First-principles data

According to r2SCAN meta-GGA, MgO (space group P63mc) has a mh* (ab plane) of 9.3 m₀ and a hole mass parallel to the c-axis of 1.3 m₀.

According to r2SCAN meta-GGA, monoclinic ZnHgS2 (space group No. 8) has a hole effective mass along b of 0.27 m₀, a hole effective mass at 21° from the c* axis of 0.88 m₀ and an effective hole mass along a direction 21° from the a axis of 2.5 m₀.

At the r2SCAN+rVV10 level, monoclinic HgRbCsCl4 (space group No. 11) shows a hole effective mass along b of 0.49 m₀, an effective hole mass along a direction 2° from the a axis of 5.5 m₀ and a hole effective mass at 2° from the c* axis of 37 m₀.

According to r2SCAN meta-GGA, tetragonal BeO (space group No. 87) has a mh* (ab plane) of 3.7 m₀ and a hole mass parallel to the c-axis of 0.79 m₀.

According to r2SCAN meta-GGA, monoclinic GaPbF5 (space group No. 15) has a hole effective mass mh* at 5° to the [101] axis of 3.0 m₀, a hole effective mass along b of 5.4 m₀ and a hole effective mass mh* at 11° to the [10−1] axis of 5.6 m₀.

At the r2SCAN+rVV10 level, monoclinic TiPtS4 (space group No. 12) shows an effective hole mass along a direction 2° from the a axis of 0.36 m₀, a hole effective mass along b of 2.1 m₀ and a hole effective mass at 2° from the c* axis of 3.9 m₀.

According to r2SCAN meta-GGA, LiSr2GeH (space group P21/m) has a hole effective mass along b of 0.29 m₀, a mh at 6° to [001] of 2.9 m₀ and a hole effective mass at 6° from the a* axis of 13 m₀.

At the r2SCAN meta-GGA level, monoclinic Ra2CuO6H6 (space group No. 14) shows a hole effective mass along b of 5.1 m₀, a mh at 4° to [001] of 10 m₀ and a hole effective mass at 4° from the a* axis of 26 m₀.

According to r2SCAN meta-GGA, orthorhombic Ra2CdP3O11 (space group No. 44) has a hole effective mass along [100] of 2.3 m₀, a hole mass parallel to the c-axis of 11 m₀ and a hole effective mass along b of 50 m₀.

According to r2SCAN+rVV10, monoclinic CeCsCl5 (space group No. 15) has a hole effective mass along b of 4.3 m₀, a hole mass parallel to the c-axis of 5.3 m₀ and an effective hole mass mh along the reciprocal axis a* of 6.2 m₀.

According to r2SCAN+rVV10, orthorhombic CaNaCs2Br5 (space group No. 36) has a hole effective mass along [100] of 5.2 m₀ and a hole effective mass along b of 23 m₀.

According to r2SCAN+rVV10, monoclinic Y2CeTl3Te6 (space group No. 12) has a mh* (⊥ ab plane) of 0.41 m₀, a hole effective mass along [100] of 0.64 m₀ and a hole effective mass along b of 0.64 m₀.

At the r2SCAN+U level, rhombohedral CoGdSr3O6 (space group No. 167) shows a mh* (ab plane) of 2.7 m₀ and a hole mass parallel to the c-axis of 2.5 m₀.

According to r2SCAN+U+rVV10, Rb2NaTiBr6 (space group C2/m) has a hole effective mass along b of 2.9 m₀, an effective hole mass along a direction 16° from the a axis of 3.7 m₀ and a hole effective mass at 16° from the c* axis of 8.3 m₀.

According to r2SCAN+rVV10, triclinic FrSb2S4 (space group No. 2) has a hole effective mass mh* at 7° to the [110] axis of 0.96 m₀, a hole effective mass mh* at 9° to the [1−1−1] axis of 1.4 m₀ and a hole effective mass mh* at 8° to the [1−11] axis of 2.7 m₀.

At the r2SCAN meta-GGA level, monoclinic SnCr2Na2S6 (space group No. 12) shows a hole effective mass along b of 1.8 m₀, a hole effective mass along [100] of 2.0 m₀ and a mh* (⊥ ab plane) of 20 m₀.